CdZn2SeTeS [Cm] by r²SCAN -> transverse speed of sound in a polycrystal 2.085 km/s, elastic Debye temperature 236.5 K
Ca3LaCd4Si4 [C2/m] by GGA-PBEsol -> transverse speed of sound in a polycrystal 2.596 km/s, elastic Debye temperature 302.8 K
ordered Mo0.25W0.75O3 [P1] by PET-OMat-S (machine-learned potential) -> transverse speed of sound in a polycrystal 3.050 km/s, elastic Debye temperature 407.4 K
MnCr2S4 [P-1] by GGA-PBEsol -> transverse speed of sound in a polycrystal 3.215 km/s, elastic Debye temperature 421.5 K